Simulation summary

crystal; symmetry; system; theory; remark; result
ScAl5N5; P3m1, trigonal; -; r²SCAN; -; net moment 0.0 μB per atom
TaMo3; Immm, orthorhombic; (010) surface plane; r²SCAN; -; work function 4.6 eV
FeRuSi4; Cmce; -; r²SCAN; -; electronic permittivity by r2SCAN 19.86
ottemannite tin sesquisulfide; -; (103) surface plane; r²SCAN+rVV10; -; surface energy 0.3 J/m²
ordered Cs2Te1.5S1.5; P2_1/m, monoclinic; -; r²SCAN; -; electronic permittivity by r2SCAN 4.93
HgBe4Te5; I-4m2, tetragonal; (118) surface plane; r²SCAN+rVV10; -; surface energy 0.6 J/m²
TlNbI6; R3, rhombohedral; -; r²SCAN+rVV10; -; bulk modulus 12 GPa
ZnNi4O8; Imm2, orthorhombic; -; r²SCAN+U; -; "density 5.43 g/cm³; energy above competing phases 78 meV/atom"
AgCu3Pd2O6; Pmna, orthorhombic; -; r²SCAN; the magnetic order is undecided; net moment 0.1 μB per atom
Rb3Ba2Cu2; P-6m2, hexagonal; -; r²SCAN; -; volume 56 Å³ per atom
CoSnNb2O8; C2/m, monoclinic; -; r²SCAN+U; -; lowest optical vibration at Γ 69 cm⁻¹
B19 MoRh; Pmma; -; GGA-PBEsol; -; "logarithmic mean energy of the phonons that couple 20.5 meV; London penetration depth without defects 35 nm; coherence length without defects 352 nm; spread of the superconducting gap over the Fermi surface 87 %; product of λ and the phonons' mean square energy 237 meV²"